Calculated properties

HSE06 run on SrY2Ni4Ga2 in C2/m (remark: doubtful: it includes the strain energy of another functional's geometry) finished: formation energy from the elements = -0.48 eV atom⁻¹
r²SCAN+D3(BJ) run on NbVI6 in P-31m, neutral V-on-I antisite, 24-atom cell (remark: doubtful) finished: total spin moment per cell = 5.953 μB, maximum local spin moment = 2.630 μB